We ran PBE+U on BaMn2P2O8 (space group P-3) and found that its largest spin moment on one atom is 4.610 μB.
When KCrP2S7 (space group C2) is calculated with HSE06, the largest spin moment on one atom is 2.817 μB.